DFT results

crystal; symmetry; method; maximum local magnetic moment [μ_B]; saturation magnetization [T]; modulus of the electron spin polarization P(E_F) [%]; energy advantage of parallel spin alignment over the best alternative arrangement [meV per magnetic atom]
Mn₄CoSb₂; I4/mcm, tetragonal; r²SCAN; 3.64; 1.51; 3; 46.7